Calculated properties

| compound | system | method | remark | result |
|---|---|---|---|---|
| 4H-SiC(000-1) surface with every top C atom bearing one H, once 12.2 H/nm² have been adsorbed | reaction 1/2 H2(g) → H(surface), 0.98 nm^2 surface supercell | (RPA+rSE)@PBEsol//r2SCAN+rVV10 | r2SCAN+rVV10 missed its lab check on metals; a rebuilt layer, which a real surface needn't reach; on the hexagonally stacked one of this polytype's two terraces | integral reaction energy at this coverage, averaged from zero coverage 0.10 eV |
| initially bare GaAs(110), after adsorbing 5.9 Br per nm² | reaction 1/2 Br2(g) → Br(surface), 1.35 nm² cell | RPBE//r2SCAN+rVV10 | r2SCAN+rVV10 missed its lab check on metals; a rebuilt layer, which a real surface needn't reach | integral reaction energy at this coverage, averaged from zero coverage -1.20 eV; mean differential reaction energy over the coverage step from 4.4 per nm² to this coverage -1.38 eV |
| diamond(111), with one H on each top C atom, after replacing 1.1 H per nm² by F | reaction H(surface) + HF(g) → F(surface) + H2(g), 0.88 nm² cell | rev-vdW-DF2//r2SCAN+rVV10 | r2SCAN+rVV10 missed its lab check on metals | integral reaction energy at this coverage, averaged from zero coverage 0.62 eV |
| Ge(110)-H surface (one H on each top Ge atom) at an adsorbed HCl coverage of 0.7 per nm² | reaction HCl(g) → HCl(surface, split or whole), 1.36 nm^2 surface supercell | RPBE//r2SCAN+rVV10 | r2SCAN+rVV10 missed its lab check on metals; a rebuilt layer, which a real surface needn't reach | integral reaction energy at this coverage, averaged from zero coverage 0.23 eV |
| initially bare Mo(211), after adsorbing 4.1 N per nm² | reaction N(g) → N(surface), 0.97 nm² cell | r2SCAN+rVV10 | this method missed its lab check; a rebuilt layer, which a real surface needn't reach; r2SCAN+rVV10's magnetism here may be an artefact | integral reaction energy at this coverage, averaged from zero coverage -6.47 eV |
| hexagonal La2O3(0001), initially bare, with 7.5 O per nm² each replaced by 2 Cl | reaction O(surface) + 2 HCl(g) → 2 Cl(surface) + H2O(g), 1.20 nm^2 surface supercell | r2SCAN+rVV10 | not checked against measurements; a rebuilt layer, which a real surface needn't reach | integral reaction energy at this coverage, averaged from zero coverage -2.82 eV; mean differential reaction energy over the coverage step from 5.8 per nm² to this coverage -2.51 eV |
| Nb(110) + 19.6 S/nm² (adsorbed on the bare surface) | reaction S(g) → S(surface), 0.92 nm^2 surface supercell | r2SCAN+rVV10 | this method missed its lab check; a rebuilt layer, which a real surface needn't reach | integral reaction energy at this coverage, averaged from zero coverage -5.75 eV |
| OH-terminated a-Al2O3 with 0.9 HCl/nm² adsorbed (rearranged structure) | reaction HCl(g) → HCl(surface, split or whole), 1.11 nm^2 surface supercell | r2SCAN+rVV10 | not checked against measurements; a rebuilt layer, which a real surface needn't reach; one patch of a glass that a learned potential made | integral reaction energy at this coverage, averaged from zero coverage -1.72 eV |
| α-quartz SiO2(10-10) with 7.6 vicinal silanols per nm², after adsorbing 4.6 HF per nm² | reaction HF(g) → HF(surface, split or whole), 1.31 nm^2 surface supercell | (RPA+rSE)@PBEsol//r2SCAN+rVV10 | not checked against measurements | integral reaction energy at this coverage, averaged from zero coverage -0.80 eV |
| initially bare tetragonal SrTiO3(001), SrO-ended, after replacing 2.5 O per nm² by S | reaction O(surface) + H2S(g) → S(surface) + H2O(g), 1.21 nm² cell | RPBE//r2SCAN+rVV10 | not checked against measurements | integral reaction energy at this coverage, averaged from zero coverage -1.03 eV; mean differential reaction energy over the coverage step from 0.8 per nm² to this coverage -0.91 eV |
| initially bare Ru(10-10), after adsorbing 2.2 I per nm² | reaction HI(g) → I(surface) + 1/2 H2(g), 0.92 nm² cell | rev-vdW-DF2//r2SCAN+rVV10 | r2SCAN+rVV10 missed its lab check; r2SCAN+rVV10's magnetism here may be an artefact | integral reaction energy at this coverage, averaged from zero coverage -2.43 eV |
| InP(110) slab, initially bare, with Br surface coverage of 2.7 atoms per square nanometre | reaction 1/2 Br2(g) → Br(surface), 1.47 nm^2 surface supercell | HSE06//r2SCAN+rVV10 | r2SCAN+rVV10 missed its lab check on metals; a rebuilt layer, which a real surface needn't reach | integral reaction energy at this coverage, averaged from zero coverage -1.56 eV; mean differential reaction energy over the coverage step from 1.4 per nm² to this coverage -1.88 eV |
| OH-covered m-ZrO2(001) with 7.5 nm⁻² bridge-bonded OH, after one-for-one Br-for-OH exchange of 1.9 OH nm⁻² | reaction OH(surface) + HBr(g) → Br(surface) + H2O(g), 1.07 nm^2 surface supercell | r2SCAN+rVV10 | not checked against measurements | integral reaction energy at this coverage, averaged from zero coverage -0.04 eV; mean differential reaction energy over the coverage step from 0.9 per nm² to this coverage -0.10 eV |
| H-covered rutile SnO2(110) at 3.1 H/nm², starting from the bare surface | reaction 1/2 H2(g) → H(surface), 1.29 nm^2 surface supercell | r2SCAN+rVV10 | not checked against measurements; a rebuilt layer, which a real surface needn't reach; electrons probably enter the slab's conduction band, so it's sensitive to the cell and method; sensitive to the slab's thickness | integral reaction energy at this coverage, averaged from zero coverage -0.94 eV; mean differential reaction energy over the coverage step from 1.6 per nm² to this coverage -0.80 eV |
| restructured clean m-HfO2(001) after adsorption of 8.5 HBr molecules per nm² | reaction HBr(g) → HBr(surface, split or whole), 1.05 nm^2 surface supercell | HSE06//r2SCAN+rVV10 | not checked against measurements; a rebuilt layer, which a real surface needn't reach | mean differential reaction energy over the coverage step from 5.7 per nm² to this coverage -0.68 eV |
| Rh(100) + 3.5 I/nm² (adsorbed on the bare surface) | reaction HI(g) → I(surface) + 1/2 H2(g), 1.15 nm^2 surface supercell | r2SCAN+rVV10 | this method missed its lab check; its electronic state is in doubt; r2SCAN+rVV10's magnetism here may be an artefact | integral reaction energy at this coverage, averaged from zero coverage -2.96 eV |
| initially bare Si(100), with buckled dimers (p(2×2)), after adsorbing 13.5 F per nm² | reaction HF(g) → F(surface) + 1/2 H2(g), 1.18 nm² cell | rev-vdW-DF2//r2SCAN+rVV10 | r2SCAN+rVV10 missed its lab check on metals; a rebuilt layer, which a real surface needn't reach | integral reaction energy at this coverage, averaged from zero coverage -1.57 eV |
| W(110) + 7.1 S/nm² (adsorbed on the bare surface) | reaction 1/2 S2(g) → S(surface), 0.85 nm^2 surface supercell | RPBE//r2SCAN+rVV10 | r2SCAN+rVV10 missed its lab check | integral reaction energy at this coverage, averaged from zero coverage -3.17 eV; mean differential reaction energy over the coverage step from 4.7 per nm² to this coverage -2.83 eV |
| initially bare GaN(10-10), after replacing 2 N by 3 O at 1.0 places per nm² | reaction 2 N(surface) + 3/2 O2(g) → 3 O(surface) + N2(g), 0.99 nm^2 surface supercell | HSE06//r2SCAN+rVV10 | not checked against measurements | integral reaction energy at this coverage, averaged from zero coverage -8.43 eV |
| Au(111) + 20.6 Cl/nm² (adsorbed on the bare surface) | reaction Cl(g) → Cl(surface), 0.87 nm^2 surface supercell | rev-vdW-DF2//r2SCAN+rVV10 | r2SCAN+rVV10 missed its lab check; a lower structure may exist; a rebuilt layer, which a real surface needn't reach | integral reaction energy at this coverage, averaged from zero coverage -2.04 eV |
| Pd(100) + 6.6 Cl/nm² (adsorbed on the bare surface) | reaction 1/2 Cl2(g) → Cl(surface), 1.21 nm^2 surface supercell | r2SCAN+rVV10 | this method missed its lab check; its electronic state is in doubt; r2SCAN+rVV10's magnetism here may be an artefact | integral reaction energy at this coverage, averaged from zero coverage -2.11 eV; mean differential reaction energy over the coverage step from 3.3 per nm² to this coverage -1.83 eV |
| restructured clean β-Si3N4(0001) after a surface chlorine uptake of 9.3 atoms nm⁻² | reaction 1/2 Cl2(g) → Cl(surface), 1.50 nm^2 surface supercell | r2SCAN+rVV10 | not checked against measurements; a rebuilt layer, which a real surface needn't reach; its edge-sharing tetrahedra may be unusually reactive | integral reaction energy at this coverage, averaged from zero coverage -1.77 eV; mean differential reaction energy over the coverage step from 5.3 per nm² to this coverage -0.89 eV |
| initially bare ZrN(100) after replacing 4.8 N per nm² with O | reaction N(surface) + H2O(g) + 1/2 H2(g) → O(surface) + NH3(g), 0.84 nm^2 surface supercell | r2SCAN+rVV10 | not checked against measurements | integral reaction energy at this coverage, averaged from zero coverage -0.29 eV; mean differential reaction energy over the coverage step from 2.4 per nm² to this coverage -0.24 eV |
| rearranged form of bare C54-TiSi2(001), after adsorbing 0.6 F per nm² | reaction HF(g) → F(surface) + 1/2 H2(g), 1.57 nm² cell | rev-vdW-DF2//r2SCAN+rVV10 | not checked against measurements; a rebuilt layer, which a real surface needn't reach | integral reaction energy at this coverage, averaged from zero coverage -1.70 eV |